aqueous-phase [ZrCl(OH)4(H2O)]−, octahedral, singlet; B3LYP-D4/C-PCM with 12 explicit outer waters (remark: a species may have a lower form); mean length of the Zr–Cl bonds 2.732 angstrom; mean Zr–OH bond distance 2.044 angstrom; average Zr–O distance to the coordinated water molecules 2.342 angstrom; number of hydrogen bonds donated to outer-sphere water molecules 5; count of accepted hydrogen bonds from outer-sphere water 8